DFT results

At the optB86b-vdW level, monoclinic NaInO (sodium indium oxide) (No. 12) shows an E_f of -1.19 eV per atom.

At the r²SCAN+rVV10 level, AuAlS2 (P63/mmc) shows an E_f of -0.85 eV per atom.

At the r2SCAN meta-GGA level, tetragonal ZrPd₂Cu intermetallic (No. 139) shows an E_f of -0.62 eV per atom.

At the r2SCAN meta-GGA level, tetragonal Ta₂CN (No. 123) shows an E_f of -0.84 eV per atom.